W3MoS8 [P-6m2] (-1.5% biaxial strain in the (0001) plane) was studied in PET-MAD-S 1.6+D3(BJ) (machine-learned potential), where its total energy per atom referenced to zero strain equals 8.239 meV per atom and its avg. in-plane stress (+ = tension) equals -4.947 GPa.

zinc-blende GaAs [F-43m] (+3% biaxial strain in the (001) plane) was studied in revPBE, where its lowest optical-branch frequency at the BZ center (negative for an imaginary mode) equals 239.6 cm^-1.